AgBiF4 (I4_1/amd, No. 141) was studied in r2SCAN, where its energy separation ΔE to the next valence band equals 0.04 eV.

Pb8Zr5Ti3O24 (Pm, No. 6) was studied in r2SCAN, where its energy separation ΔE to the next valence band equals 0.04 eV.

beta-cesium lead iodide dibromide was studied in r2SCAN+rVV10, where its energy separation ΔE to the next valence band equals 0.85 eV.

Ca11InSb9 (Iba2, No. 45) was studied in r2SCAN+rVV10, where its energy separation ΔE to the next valence band equals 0.03 eV.

Within r2SCAN+rVV10, K2Se5S4 (P1, No. 1) is found to have an energy separation ΔE to the next valence band of 0.39 eV.

C7H8AgN5O3 (P-1) was studied in r2SCAN+rVV10, where its energy separation ΔE to the next valence band equals 0.11 eV.

Within r2SCAN+rVV10, La3PSe6 (Cmc2_1, No. 36) is found to have an energy separation ΔE to the next valence band of 0.22 eV.

Within r2SCAN+rVV10, boron sulfide (B2S3) (R-3c, No. 167) is found to have an energy separation ΔE to the next valence band of 0.00 eV.

Rb2TbNpO6 (Fm-3m, No. 225) was studied in r2SCAN, where its energy separation ΔE to the next valence band equals 0.00 eV.

FrTlO (C2/m, No. 12) was studied in r2SCAN+rVV10, where its energy separation ΔE to the next valence band equals 0.59 eV.

C16H13ClOS (Cc, No. 9) was studied in r2SCAN+rVV10, where its energy separation ΔE to the next valence band equals 0.17 eV.

Cd2AsBr (I-42d, No. 122) was studied in r2SCAN+rVV10, where its energy separation ΔE to the next valence band equals 0.00 eV.